Simulation summary

Ru5 Ti1 V4 (P4/mmm, #123) was studied in r2SCAN + SOC, where its orbital moment of Ti for c-axis magnetisation equals -0.004 μ_B and its orbital moment μL of Ti for spins parallel to the a axis equals -0.004 μ_B.